Calculated properties

According to r2SCAN on HSE06 geometries, a defect pair of a Fe-on-Ga substitution and an O-on-N substitution in wurtzite gallium(III) nitride (P6₃mc) (spin-5/2 center with charge +1, near-Cs symmetry) has an integrated spin density summed over all Fe sites of 4.01 electrons, an integrated spin density summed over all Ga sites of 0.11 electrons, an integrated spin density summed over all N sites of 0.76 electrons and an integrated spin density summed over all O sites of 0.12 electrons.